DFT results

formula, space group, case, theory, remark, result
gas-phase dissociation TiCp(OH)3⁺ → Ti(OH)3⁺ + Cp, -, -, ωB97M-V//ωB97X-D3(BJ), not checked against measurements, ΔE of dissociation at 0 K 1.96 eV
Cu, Fm-3m, Fe on Cu's site, RPBE + defect scattering theory, -, Δρ_0/c in the dilute limit 6.93 μΩ cm per at.%
amorphous InGaZnO4, -, "Zn atom (bonded to 5 O at 1.97 to 2.20 Å), defect-free, quenched sample 3", LAK on r2SCAN geometries, "such values missed their lab check; a learned potential made the glass; the sign means little, as η is near 1", ⁶⁷Zn quadrupole coupling C_Q (eQV_zz/h) 10.9 MHz
the aqueous cleavage of the Si-O bond of SiF3-OSiH3 (a cluster model of SiO2) by OH⁻, -, "3 further explicit waters, etchant at 1 mol/L, associative path", r2SCAN-D4/SMD//B3LYP-D4, this method missed its lab check, "free energy of the Si–O bond-breaking transition state TS4 relative to the isolated reactants at 25 °C -26.4 kJ/mol; G_rel of the product complex (25 °C, reference: infinitely separated reactants) -65.9 kJ/mol"
the reaction SiCl2CH3* → CH3* + SiCl2* on Si-terminated PtSi(011) (axes b < a < c), -, -, optB88-vdW//rev-vdW-DF2, not checked against measurements, reaction energy with each species adsorbed separately -0.20 eV
amorphous indium gallium zinc oxide with an atomic ratio of In:Ga:Zn = 2:1:2, -, "O atom (of a hydroxyl; neighbours In at 2.16 Å (which has 6 O), In at 2.31 Å (6 O); H at 0.969 Å; 0.97 Å from the defect) at interstitial H (charge +1; as a hydroxyl; nearest metals In at 2.6 Å, In at 2.7 Å, Zn at 2.7 Å, Zn at 2.8 Å and Zn at 3.0 Å), 1 eV line broadening, absolute energy scale set by the measured peak of ZnO", r2SCAN with a full core hole, such values missed their lab check; a learned potential made the glass, O K-edge absorption onset at a cross section of 0.25 Mb 532.85 eV; O K-edge absorption centroid position in the 528–548 eV window 539.00 eV; position of the 1st of 3 absorption peaks at the O K edge 534.9 eV; photon energy of O K-edge absorption peak 2 of 3 538.0 eV; O K-edge XANES peak position (peak 3 of 3) 542.4 eV
[Fe(C₂H₃N₃)(H₂O)₅]²⁺ dissolved in water, -, "octahedral, quintet, ligand bound by 1 ring N, protonated at ring N; ligand, in any protonation state: 1,2,4-triazole", B3LYP-D4/C-PCM with no outer waters, -, length of the bond between Fe and the ring N of the ligand 2.132 Å; shortest iron–water bond length 2.161 Å; longest Fe–water bond distance 2.186 Å
the reaction Ru(tmm)(CO)3* → Ru(CH2C(CH)CH2)(CO)3* + H* on Ru(0001) precovered with 5.0 O per nm², -, "1.59 nm² cell, tmm: trimethylenemethane", r2SCAN+rVV10//rev-vdW-DF2, the same calculation in rev-vdW-DF2 missed its lab check on clean surfaces' barriers, "forward barrier E_a,fwd, referenced to the adsorbed reactant 0.40 eV; E_TS − E(gas-phase reactant) -2.69 eV; ΔE_a,app (covered − clean), with gas-phase reference states 0.93 eV"